DFT results

PBE+U run on LaNiGe2O7 [Cmme, #67] finished: maximum site-projected spin moment = 1.830 μ_B
r2SCAN+SOC run on PtZrSnSe6, sheet finished: IP = 5.92 eV
MACE-MPA-0 (machine-learned potential) run on Pb2Mg2SeTe3 [Pmmm, #47] finished: arithmetic mean of the Voigt and Reuss shear moduli = 22.43 GPa, Young's modulus (Voigt–Reuss–Hill average) = 57.37 GPa, νH = 0.279, longitudinal sound speed in the polycrystalline material = 3.389 km s⁻¹, transverse elastic wave velocity in the polycrystal = 1.876 km s⁻¹, Debye temperature derived from elastic moduli = 200.0 K
SCAN run on klockmannite copper monoselenide [P6_3/mmc, #194] finished: electronic DOS in a window of about ±0.4 eV centered on the Fermi energy = 0.329 states/eV per atom
PET-MAD-S 1.6 (machine-learned potential) run on AgCuAl2S4 [I-4, #82] (remark: without LO-TO splitting) finished: highest Γ-point phonon frequency = 435 1/cm
r²SCAN run on germanium carbide [R-3m, #166], in the unit cell of SiC finished: calculated electronic band gap = 0.15 eV
PBE+U run on Mn2Ag5O6 [P-31m, #162] finished: a-axis lattice constant = 5.626 Å, cell parameter along the c axis = 6.236 Å
LDA run on Ba2ZrSnO6 [P4/mmm, #123], under uniaxial strain of -1.5% in the [001] direction finished: effective mass of electrons = 0.32 m₀
PBEsol run on NaLiCl2 [P4/mmm, #123] finished: volume per atom = 19.4 Å^3/atom
PBEsol run on HfTi7N4 [Imm2] finished: ΔHf = -1.46 eV/atom
PBE run on lonsdaleite (carbon), +1% biaxial strain parallel to (0001) finished: lowest zone-center optical phonon frequency (negative if imaginary) = 523.1 1/cm
rev-vdW-DF2 run on HfSSe [P2/m, #10], +1.5% biaxial strain parallel to (100) (remark: without LO-TO splitting) finished: highest Γ-point phonon frequency = 302 1/cm
PBE+D3(BJ) run on VWSSe3 [P3m1, #156] finished: ΔHf = -0.71 eV/atom
rVV10 run on tausonite (strontium titanium oxide), P = 4.5 GPa finished: bulk modulus B = 194 GPa; vs observed: SrTiO3 (Pm-3m) at ambient pressure: bulk modulus 176 GPa
r2SCAN+D4 run on Al3BAs4 [P-43m, #215] finished: volume per atom = 20.2 Å^3/atom
PBE+D3(BJ) run on Sn3S5Se [P3m1, #156] finished: ΔHf = -0.51 eV/atom